Computed values

| formula | symmetry | case | functional | remark | formation energy relative to that of V on Co's site [eV] | formation energy relative to that of V's most stable site (extreme Co-rich limit, where a native defect costs no energy) [eV] | formation energy relative to that of V's most stable site (extreme Si-rich limit, where a native defect costs no energy) [eV] | formation energy relative to that of V's most stable site (chemical potentials midway between their two extremes) [eV] |
|---|---|---|---|---|---|---|---|---|
| CoSi2 | Fm-3m | vanadium interstitial neighboring a vacant cobalt site, in a hole beside the vacant site | RPBE | not checked against measurements | -1.18 | 1.39 | 0.49 | 0.94 |